DFT results

| compound | space group | case | method | mean nearest-neighbour distance [Å] | extent of the slab's atomic coordinates along the surface normal [Å] | shortest interatomic distance [Å] |
|---|---|---|---|---|---|---|
| Mo2 W1(110) | I4/mmm | 4.4 Å film | DFT-PBEsol | 2.551 | 2.033 | 2.551 |